Simulation summary

formula; system; method; remark; activation energy of non-dissociative desorption at 400 °C (Arrhenius) [eV]; log10[k_des,mol (s⁻¹)] at 250 °C; log10[k_des,mol (s⁻¹)] at 400 °C
dried a-SiO2 with strained, exposed Si sites and 1.4 free OH/nm²; "MoO2Cl2 adsorbed on a full inhibitor layer of aniline (bound by aniline → C6H6N* + H*; 1.4 per nm²), in-plane cell area 1.45 nm²"; transition-state theory on optB88-vdW//r²SCAN+rVV10; "not checked against measurements; one patch of a glass that a learned potential made; the slab has a lower form; with estimated vibrations"; 0.71; 11.5; 13.0